TmPdGa5 in No. 123, (101) face / r2SCAN / work function 3.73 eV
BaPd2Zn2 in No. 139 / r²SCAN+rVV10 / density 7.68 g/cm³ / energy above competing phases 64 meV/atom / cohesive energy 3.40 eV/atom / states at Fermi level 0.34 per eV per atom
Ni8Ga in I4/mmm / r2SCAN / energy of formation -0.10 eV/atom
Ga26SnN27 in No. 225 / r²SCANh / density 7.50 g/cm³ / energy above competing phases 496 meV/atom
orthorhombic Y2Mo3O12 in No. 60 / HSE06 / computed least direct gap 5.54 eV / computed band gap with spin-orbit coupling 5.47 eV; vs measured: Y2Mo3O12 (phase not stated): optical gap = 4.1 eV (undoped, sol-gel sample, absorbs water, optical absorption)
AgAlTe2 in I-42d, (110) surface / the study of adsorption in HSE06 (starting from r²SCAN's structures) / adsorption energy of H by HSE06 0.78 eV
In4SnS4 in Pa-3, (110) surface / r2SCAN (remark: perhaps lowered by a distortion) / surface energy 0.67 J/m2
Ni7Zn2Ga3 in No. 69 / r2SCAN / elongation of the equilibrium shape 1 / flatness of the equilibrium shape 1.014 / mean surface energy of the equilibrium shape 1.65 J/m² / formation energy of a 5 nm particle -0.153 eV per atom / sphericity of the equilibrium shape 0.91
Sr5Ta4O15 in P-3c1 / r2SCAN / shear modulus 73 GPa / Young's modulus 186 GPa
Sr2AlNbO6 in Fm-3m / the study of doping limits (r²SCAN, against HSE06's band edges) / p-type doping limit above the valence-band top 0.82 eV
pyrochlore Lu2Ti2O7, (110) face / r2SCAN / surface energy 1.34 J/m2
BiMoO4 in No. 63, neutral V_Bi defect, Bi-rich / r2SCAN / defect formation energy 1.90 eV
Ni8Zn in No. 139 / r²SCAN+rVV10 / largest atomic moment 0.68 μB / magnetisation 0.57 T / size of the spin polarisation at Fermi level 71 % / lead of parallel spins over the best other order 46 meV per magnetic atom
alpha-CoSn3 / r²SCAN+rVV10 / energy of formation 0.04 eV/atom
BaNi2Sb2 in C2/m / r2SCAN / energy of formation -0.60 eV/atom
PrVO4 in I41/amd, (100) surface / r²SCAN+rVV10 (remark: 4f levels left out) / ionization energy 7.34 eV